Calculated properties

According to r2SCAN+rVV10, zincblende GaN with 20.8% B cation substitution (cell and ions relaxed to zero stress, single Ga38B10N48 SQS cell) (remark: not checked against measurements) has an a-axis lattice constant of 4.314 Å.
According to r2SCAN, layered hexagonal (held flat) GaN with Ge on 12.5% of the cation sites and compensating vacancies on 4.17% of the cation sites (stress-free, one quasi-random Ga40Ge6N48 cell) (remark: not checked against measurements) has an a-axis lattice constant of 3.286 Å and a c lattice parameter of 4.757 Å.